1. ordered GaP₀.₈Sb₀.₂ (space group No. 119): PBEsol+D3(BJ) conduction-band effective mass 0.19 m_0
2. GaBP₂ (space group No. 160): HLE17 conduction-band effective mass 0.37 m_0
3. BaSrCdF6 (space group Imm2): DFT-PBEsol conduction-band effective mass 0.59 m_0
4. AlGa₂ScN₄ (space group No. 166): DFT-r2SCAN conduction-band effective mass 0.58 m_0
5. Li₂RbCsSe₂ (space group No. 99): mBEEF conduction-band effective mass 0.34 m_0
6. WAg₂Te₄ (space group No. 121): rVV10 conduction-band effective mass 0.59 m_0
7. InSc₃Zn₂O₈ (space group No. 166): TASK conduction-band effective mass 0.43 m_0
8. Rb₂SBr₄ (space group No. 139): DFT (LDA) conduction-band effective mass 0.55 m_0
9. ZnBa₂O₂ClBr (space group No. 107): DFT-PBEsol conduction-band effective mass 0.35 m_0
10. VCsCl₆ (space group No. 148): BEEF-vdW (remark: doubtful) conduction-band effective mass 3.56 m_0
11. Cu₂BeCl₄ (space group No. 121): DFT-r2SCAN conduction-band effective mass 0.38 m_0
12. CaZrO3 (space group Cmcm): DFT-r2SCAN conduction-band effective mass 0.81 m_0